Computed values

| crystal | case | theory | result |
|---|---|---|---|
| the gas-phase abstraction MoF5 + SiCl3 → MoF4 + SiCl3F | - | ωB97X-D3(BJ) | reacting Mo-F bond length in reactant 1 1.81 Å; BO_Mayer(Mo–F) of the reacting bond in reactant 1 0.96; Hirshfeld charge of Mo in the first reactant 1.08 e |
| gas-phase proton-transfer reaction MoO2BrF + HF → MoO2F2 + HBr | - | ωB97X-D3(BJ) | length of the new molybdenum–fluorine bond in the first reaction product 1.84 Å; BO_Mayer(Mo–F) of the new bond in product 1 0.82; q_Mo (Hirshfeld, product 1) 1.10 e; interatomic distance R(H-Br) of the newly created bond in the second product 1.42 Å; Mayer bond order of the second product's new hydrogen–bromine bond 0.99 |
| transition state for conversion of Mo(NH2)2F4 and NH3 into Mo(NH2)3F3 and HF by homogeneous vapor-phase protonolysis | reaction path with spin multiplicity 1 | ωB97X-D3(BJ) | r(Mo–F) for the bond being broken 2.63 Å; Mayer bond order of the breaking Mo–F bond 0.26; r(H–N) for the bond being broken 1.41 Å; Mayer bond order of the breaking H–N bond 0.30; forming Mo–N bond length 2.10 Å; Mayer bond order of the incipient Mo···N bond 0.89 |